Relaxed structures from a DFT study of atomic H adsorbed on Al/Sc-terminated Al3Sc(111) precovered with 6.9 Sc per nm²

They can include metastable forms and reference structures, such as a clean host or a free molecule. Learned potentials proposed many of the starting structures, and made any amorphous part.

A slab (Al48HSc24), relaxed in rev-vdW-DF2 with the first 32 atoms held:
73
Lattice="11.5808 0 0 -5.7904 10.0292 0 0 0 22.5" pbc="T T F"
Sc 0 0 6
Al 2.895 0 6
Sc 5.79 0 6
Al 8.686 0 6
Al -1.448 2.507 6
Al 1.448 2.507 6
Al 4.343 2.507 6
Al 7.238 2.507 6
Sc -2.895 5.015 6
Al 0 5.015 6
Sc 2.895 5.015 6
Al 5.79 5.015 6
Al -4.343 7.522 6
Al -1.448 7.522 6
Al 1.448 7.522 6
Al 4.343 7.522 6
Al 1.448 0.836 8.364
Al 4.343 0.836 8.364
Al 7.238 0.836 8.364
Al 10.133 0.836 8.364
Sc 0 3.343 8.364
Al 2.895 3.343 8.364
Sc 5.79 3.343 8.364
Al 8.686 3.343 8.364
Al -1.448 5.85 8.364
Al 1.448 5.85 8.364
Al 4.343 5.85 8.364
Al 7.238 5.85 8.364
Sc -2.895 8.358 8.364
Al 0 8.358 8.364
Sc 2.895 8.358 8.364
Al 5.79 8.358 8.364
Sc 2.889 1.674 10.712
Al 5.785 1.681 10.725
Sc 8.679 1.676 10.709
Sc -0.002 6.69 10.708
Sc 5.783 6.692 10.72
Al -1.457 9.191 10.726
Al 1.447 9.196 10.726
Al -0.002 1.691 10.828
Al -1.448 4.178 10.814
Al 1.432 4.172 10.824
Al 4.313 4.196 10.764
Al 7.252 4.195 10.77
Al -2.9 6.661 10.768
Al 2.888 6.667 10.77
Al -4.372 9.211 10.763
Al 4.359 9.213 10.77
Al 4.367 2.545 13.025
Al 7.196 2.537 13.025
Al -1.492 7.539 13.027
Al 1.476 7.549 13.035
Al -2.906 9.993 13.022
Al 2.89 9.993 13.034
Sc 5.774 0.01 13.106
Al 5.778 4.946 13.05
Al -4.28 7.563 13.054
Al 4.274 7.566 13.056
Al -1.393 2.548 13.176
Al 1.383 2.55 13.188
Al -0.014 4.947 13.163
Sc 2.916 5.049 13.367
Sc 8.635 5.034 13.368
Sc 5.785 9.994 13.368
Sc 5.791 6.689 15.23
Sc 3.055 1.579 15.308
Sc 8.543 1.604 15.312
Sc -0.004 6.815 15.314
Sc 5.791 3.253 15.355
Sc -2.8 8.431 15.352
Sc 2.811 8.407 15.364
Sc -0.103 10.005 16.068
H 3.614 0.003 16.521

A slab (Al48HSc24), relaxed in rev-vdW-DF2 with the first 32 atoms held:
73
Lattice="11.5808 0 0 -5.7904 10.0292 0 0 0 22.5" pbc="T T F"
Sc 0 0 6
Al 2.895 0 6
Sc 5.79 0 6
Al 8.686 0 6
Al -1.448 2.507 6
Al 1.448 2.507 6
Al 4.343 2.507 6
Al 7.238 2.507 6
Sc -2.895 5.015 6
Al 0 5.015 6
Sc 2.895 5.015 6
Al 5.79 5.015 6
Al -4.343 7.522 6
Al -1.448 7.522 6
Al 1.448 7.522 6
Al 4.343 7.522 6
Al 1.448 0.836 8.364
Al 4.343 0.836 8.364
Al 7.238 0.836 8.364
Al 10.133 0.836 8.364
Sc 0 3.343 8.364
Al 2.895 3.343 8.364
Sc 5.79 3.343 8.364
Al 8.686 3.343 8.364
Al -1.448 5.85 8.364
Al 1.448 5.85 8.364
Al 4.343 5.85 8.364
Al 7.238 5.85 8.364
Sc -2.895 8.358 8.364
Al 0 8.358 8.364
Sc 2.895 8.358 8.364
Al 5.79 8.358 8.364
Sc 2.893 1.673 10.712
Al 5.788 1.69 10.718
Sc 8.68 1.671 10.721
Sc -0.002 6.691 10.72
Sc 5.786 6.689 10.72
Al -1.465 9.187 10.718
Al 1.457 9.188 10.727
Al -0.002 1.688 10.814
Al -1.445 4.178 10.813
Al 1.433 4.173 10.814
Al 4.32 4.195 10.763
Al 7.255 4.194 10.775
Al -2.9 6.664 10.775
Al 2.886 6.666 10.762
Al -4.368 9.205 10.764
Al 4.355 9.212 10.762
Sc 5.763 0.016 13.036
Al 4.373 2.541 13.034
Al 7.194 2.532 13.041
Al -1.491 7.547 13.041
Al 4.276 7.561 13.02
Al -2.909 9.986 13.034
Al 5.78 4.953 13.079
Al -4.294 7.562 13.079
Al 1.473 7.56 13.074
Al 2.875 9.989 13.075
Al -1.388 2.549 13.168
Al 1.386 2.543 13.164
Al -0.007 4.943 13.168
Sc 2.913 5.039 13.328
Sc 5.778 10.001 13.329
Sc 8.648 5.036 13.382
Sc 3.024 1.597 15.317
Sc 8.583 1.65 15.329
Sc 5.707 6.735 15.272
Sc -0.032 6.787 15.329
Sc 5.791 3.244 15.372
Sc 2.933 8.335 15.41
Sc -2.809 8.408 15.372
Sc 0.038 10.007 15.957
H 4.375 7.503 16.53
